DFT results

With DFT-r2SCAN, we obtain for a Zn atom (bonded to 4 O; 3.78 Å from the defect) at interstitial H (charge -1; as H on metal; nearest metals Zn at 1.6 Å, Zn at 1.8 Å, Zn at 3.3 Å, Ga at 3.4 Å and Ga at 3.7 Å) in InGaZnO₄ in a low-density amorphous state at 5.24 g/cm³ (remark: such values missed their lab check; a learned potential made the glass; usually not the lowest form at this charge) a ⁶⁷Zn quadrupolar coupling constant C_Q of -28.1 MHz and an electric-field-gradient (EFG) asymmetry η of 0.77.